Computed values

Crystal & Space group & Method & Volume [Å^3/atom] \\
\hline
Rb2AgInCl6 double perovskite & Fm-3m & DFT-PBE & 29 \\
SnGe2Se3 & P3m1 & DFT-PBEsol & 23 \\
In4SbP3 & P-43m & DFT-PBE & 29 \\
Sc$_{4}$Ti$_{3}$O$_{12}$ & R$\bar{3}$, rhombohedral & SevenNet-0+D3(BJ) (machine-learned potential) & 11 \\